{"formula": "orthorhombic Au₂Al", "sg": "#58", "xc": "r2SCAN", "energy of formation [eV per atom]": -0.32, "experiment": "Au2Al (γ): formation enthalpy = -104.7 kJ/mol"}
{"formula": "W5Si3-type V₅Si₃", "case": "(112) slab", "xc": "r2SCAN", "surface energy [J/m²]": 2.47}
{"formula": "triclinic Ba₂As₂O₇", "sg": "#2", "xc": "r2SCAN+U, at the ground state's structure", "estimated depth of Ce³⁺'s 5d level below the conduction band [eV]": 0.13}
{"formula": "SrHfP2", "sg": "R-3m", "xc": "r2SCAN", "shear modulus [GPa]": 58, "Young's modulus [GPa]": 140}
{"formula": "orthorhombic Y₂AgS", "sg": "#63", "xc": "r2SCAN+rVV10", "computed band gap [eV]": 0.00}
{"formula": "ferrite (Fe)", "case": "(110) slab, slab: large", "xc": "RPBE", "adsorption energy of COOH by RPBE [eV]": -0.95, "adsorption energy of HCOO by RPBE [eV]": -1.31, "adsorption energy of COOH less that of HCOO by RPBE [eV]": 0.356}
{"formula": "orthorhombic Zr₂Co₃Ge₄", "sg": "#64", "xc": "r2SCAN", "net moment [μB per atom]": 0.00}
{"formula": "cubic SrIn₂O₄", "sg": "#227", "xc": "HSE06", "computed least direct gap [eV]": 3.30, "computed band gap with spin-orbit coupling [eV]": 3.30, "experiment": "SrIn2O4 (tunnel structure, Pnma): band gap = 3.6 eV"}